SevenNet-0 (machine-learned potential) predicts that La2Ti2HfZrPt4 [C222] (remark: doubtful: it relaxed to a cell whose proportions differ from the given one's by over 8%) has an E_form of -0.89 eV atom⁻¹.
vdW-DF-cx predicts that TaVNi4 [Pmmn] (remark: doubtful: it includes the strain energy of another functional's geometry) has an E_form of -0.28 eV atom⁻¹.
AM05 gives PbCdSSe [Cm] (remark: doubtful: it includes the strain energy of another functional's geometry) an E_form of -0.47 eV atom⁻¹.
PBEsol gives TiV5C4 [P4/m] an E_form of -0.46 eV atom⁻¹.
r2SCAN+D3(BJ) predicts that In2Ga2Se3Te3 [P2/m] has an E_form of -0.40 eV atom⁻¹.
RPA@PBEsol predicts that Y2PdAg [Fm-3m] (remark: doubtful: it includes the strain energy of another functional's geometry) has an E_form of -0.60 eV atom⁻¹.
r2SCAN predicts that MnCo2Cu4Pt [Fmm2] has an E_form of -0.01 eV atom⁻¹.
TM gives CaNiSi2 [Cmmm] an E_form of -0.60 eV atom⁻¹.
LDA gives MgZnPbTiO6 [R3] (remark: doubtful: it includes the strain energy of another functional's geometry) an E_form of -2.30 eV atom⁻¹.
PET-OMAD-S (machine-learned potential) predicts that BaCaMg2Bi4 [Imma] has an E_form of -0.61 eV atom⁻¹.
rev-vdW-DF2 gives HfPtS3Te [P3m1] an E_form of -1.01 eV atom⁻¹.
MS1 gives UPt4Cd [F-43m] (remark: not the ground state) an E_form of -0.56 eV atom⁻¹.